A surface Ru atom (bonded to H and 9 Ru; level with the adsorbate-free surface's top heavy atom) beside reacted Ta(NMe2)5 (split into C8H24N4Ta (on Ru) and C2H6N (on Ru)) on pristine ruthenium (0001) substrate (adsorption density 0.99 nm⁻²) was studied in r2SCAN ΔSCF on r2SCAN+rVV10 geometries (remark: its lab check passed, but had no case like this; other products may be lower), where its Ru 3d5/2 core-level binding energy (CLBE, Fermi-level reference, aligned to one measured peak) equals 279.69 eV, its binding energy offset of the ruthenium 3d5/2 photoemission peak from the substrate's own peak equals -0.31 eV, its initial-state term of ΔEB(Ru 3d5/2) relative to the substrate line equals -0.27 eV and its screening component of the substrate-referenced ruthenium 3d5/2 binding-energy shift equals -0.04 eV.
A surface Ru atom (bonded to 6 Al and 4 Ru, and to 3 C of the adsorbate; 0.1 Å above the adsorbate-free surface's top heavy atom) beside reacted hexafluorobutadiene (split into 3 × F (on Al and Ru) and C4F3 (on Al and Ru)) on bare RuAl(110) (coverage 1.00 per nm²) was studied in PBEsol ΔSCF on r2SCAN+rVV10 geometries (remark: its lab check passed, but had no case like this; its calibration, in a metal, may not carry over; other products may be lower), where its Ru 3d5/2 core-level binding energy (CLBE, Fermi-level reference, aligned to one measured peak) equals 279.49 eV.